Simulation summary

Compound & System & Theory & Remark & Transition-state Mo–N distance (reacting atoms) [Å] & Transition-state N–H distance (reacting atoms) [Å] & Transition-state Mo–Cl distance (reacting atoms) [Å] & Transition-state H–Cl distance (reacting atoms) [Å] \\
\hline
amorphous Si3N4, surface groups: 4.3 NH2/nm² + 4.3 NH/nm² & reaction N-H* + MoO2Cl2 → N-MoO2Cl* + HCl at a full inhibitor layer of phenol (bound by phenol → C6H5O* + H*; 1.7 per nm²), less one molecule per cell,, surface cell area 1.16 nm² & r2SCAN+rVV10 & one patch of a glass that a learned potential made; the slab has a lower form & 2.15 & 1.06 & 3.19 & 1.99 \\